Computed values

Compound; Symmetry; Case; Functional; Remark; Defect formation energy [eV]
ordered Ge0.25Si0.75O2; Cmmm, No. 65; Va_O^× center (site 2 of 3), pure-element reservoirs, 24-atom supercell; DFT (PBEsol); -; 5.28
ordered Hf0.5Zr0.5SiO4; I-4m2, No. 119; Va_Si^× center (site 1 of 2), pure-element reservoirs, 36-atom supercell; DFT (PBE); -; 14.74
ordered Ga0.6Al0.4N; Cm, No. 8; Va_N^× center (site 3 of 5), pure-element reservoirs, 30-atom supercell; SevenNet-0 (machine-learned potential); -; 4.55
ordered MoSe1.75S0.25; -; Va_Mo^× center (next to 6 Se) in a sheet, pure-element reservoirs, 36-atom supercell; DFT (PBE); doubtful: it includes the strain energy of another functional's geometry; 5.87